Crystal  Symmetry  System  Functional  Remark  Maximum zone-center phonon frequency (no LO-TO splitting) [cm⁻¹]
monoclinic Cu2GeS3  -  uniaxially strained by +1.6% along [001], zero transverse strain  GGA-PBEsol  without LO-TO splitting  381
Ba2LuPO6  Fm-3m  +1.6% biaxial strain in the (001) plane, other dimensions held  PET-MAD-S 1.6 (machine-learned potential)  without LO-TO splitting  729
MgAg2SiSe4  I-42m  under uniaxial strain of +1.5% in the [001] direction  r2SCAN meta-GGA  without LO-TO splitting  413
In2ScAlAs4  R3m  on the lattice of In2GaAlAs4  PET-OMAD-S (machine-learned potential)  without LO-TO splitting  368
VClBr3  Pmn21  -  rVV10  without LO-TO splitting  445
ordered CuSn0.5Si0.5S2  I-42m  -  r2SCAN meta-GGA  without LO-TO splitting  493
BaPdGe3  I4mm  at 2 GPa  HSE06 hybrid DFT  without LO-TO splitting  202
RuCo2Ni2  R-3m  -  r2SCAN meta-GGA  without LO-TO splitting  286
Sc2Ni2Si  Immm  -  PET-OMat-S (machine-learned potential)  without LO-TO splitting  379
4H-Ag  P63/mmc  -1.2% uniaxial strain along [11-20]  MACE-MPA-0 (machine-learned potential)  without LO-TO splitting  147
Nb3W5  Im-3m  in the unit cell of V3W5  GGA-PBEsol  without LO-TO splitting  319
GaSbNP  P3m1  -  PET-OMAD-S (machine-learned potential)  without LO-TO splitting  540
SiCl3  R-3  -  rVV10  without LO-TO splitting  590
ordered ZrRhAs0.5P0.5  P-4m2  -  optB88-vdW  without LO-TO splitting  267
LaOsSi3  I4mm  -  optB88-vdW  without LO-TO splitting  384
Ag2CdSiSTe3  Cm  -  rev-vdW-DF2  without LO-TO splitting  444